formula  symmetry  system  observed  functional  remark  result
hexagonal Pd-Ni compound PdNi<sub>5</sub>(10-10)  P-62m  7.5 Å thick  -  DFT (PBEsol)  -  density of states within about 0.2 eV of the Fermi level 1.627 states/eV per atom; spin polarisation near the Fermi level -82.15 %; largest spin moment on one atom 0.857 μB
Ta3Pd2  I4/mmm  -  -  EAM (force field)  -  bulk modulus 171 GPa
rhombohedral lead cadmium tin selenide (Pb<sub>2</sub>CdSnSe<sub>4</sub>)  R-3m  neutral Pb-on-Sn antisite (Pb<sub>Sn</sub>), 32-atom supercell, referenced to the pure elements  -  DFT (r2SCAN)  -  formation energy -0.53 eV
tetragonal Ag-Cu-Al compound AgCu<sub>2</sub>Al<sub>4</sub>(100)  I4mm  6.9 Å thick  -  hybrid DFT (HSE06)  doubtful: the cell's symmetry or starting geometry may have kept it from a lower structure  work function 3.93 eV
trigonal barium vanadium oxide (Ba<sub>5</sub>V<sub>5</sub>O<sub>14</sub>)  P-3m1  substitutional Ta on the vanadium site (Ta<sub>V</sub>) (site 2 of 3), 1 of 5 replaced  -  DFT (PBEsol)  -  density of states within about 0.4 eV of the Fermi level 0.353 states/eV per atom; spin polarisation near the Fermi level 61.29 %; net spin moment of the cell 4.997 μB; largest spin moment on one atom 1.187 μB
rhombohedral Fe-Pd compound FePd<sub>3</sub>(11-20)  R-3m  4.1 Å thick  bulk FePd3 (Pm-3m): band gap 0 eV (a metal, no gap)  DFT (PBEsol)  -  calculated band gap 0.00 eV
rhombohedral Hf<sub>3</sub>S<sub>3</sub>Se<sub>2</sub>Te  R3  2D sheet, 1L  -  HSE06+D3  -  ionization energy 5.92 eV
trigonal tin zirconium niobium sulfide (SnZrNb<sub>2</sub>S<sub>8</sub>)  P3m1  neutral S-on-Sn antisite (S<sub>Sn</sub>), 48-atom supercell, referenced to the pure elements  -  rVV10  -  formation energy 2.33 eV
La6NiSn2  Fm-3m  (111) surface, 11.7 Å film  -  DFT (r2SCAN)  -  surface energy 0.67 J/m²
orthorhombic InSbSe<sub>3</sub>(100)  Pnma  5.0 Å thick  -  DFT (PBEsol)  -  surface energy 0.22 J/m²
FeIr2Rh  Pmm2  neutral Rh vacancy, 32-atom cell  -  DFT (PBEsol)  not the ground state  density of states within about 0.4 eV of the Fermi level 1.165 states/eV per atom; spin polarisation near the Fermi level -6.06 %; net spin moment of the cell 18.91 μB; largest spin moment on one atom 2.544 μB
trigonal Ga<sub>3</sub>As<sub>2</sub>Sb(10-10)  P31m  12.3 Å thick  -  DFT (PBEsol)  -  ionization energy 4.79 eV
tetragonal Mg-Sc-Ni compound MgScNi(110)  P4/mmm  9.0 Å thick  -  DFT (r2SCAN)  -  density of states within about 0.2 eV of the Fermi level 0.670 states/eV per atom
orthorhombic Zr-Pt-Pd compound ZrPt<sub>4</sub>Pd  Cmcm  -  -  EAM (force field)  -  bulk modulus 178 GPa
Bi4MoWO12  C2  -  -  PET-OMat-S (machine-learned potential)  -  volume 14.4 Å³ per atom
tetragonal scandium iridium oxide (Sc<sub>2</sub>IrO<sub>6</sub>)  P4<sub>2</sub>/mnm  -  -  optB86b-vdW  -  density of states within about 0.4 eV of the Fermi level 0.613 states/eV per atom